Ca₆AsN₂I₃ (C2/m, #12) was studied in r2SCAN+rVV10, where its energy above hull (E_hull) equals 34 meV per atom, its cohesive energy Ec equals 4.00 eV atom⁻¹, its theoretical density equals 4.02 g/cm3 and its formation energy with SOC equals -1.463 eV atom⁻¹. SrMoO3 (P4/mmm) was studied in r2SCAN+U, where its Mo 4d orbital occupancy per atom equals 3.9, its band center ε_4d − EF of occupied Mo states equals -4.47 eV, its O 2p orbital occupancy per atom equals 5.1 and its band center ε_2p − EF of occupied O states equals -4.63 eV. Within DFT (r2SCAN), Y₄Ir₄Ga (C2/m, #12) (remark: metallic, and in good metals electrons carry most of the heat) is found to have a K/G of 3.39, a longitudinal speed of sound of 4.04 km s⁻¹, a sound velocity vT (shear mode) of 1.86 km s⁻¹, an average speed of sound of 2.10 km s⁻¹, a θD of 226 K and a minimum lattice thermal conductivity of 0.57 W/m-K. V2Co21B6 (Fm-3m) was studied in DFT (r2SCAN), where its ΔHf equals -0.17 eV atom⁻¹.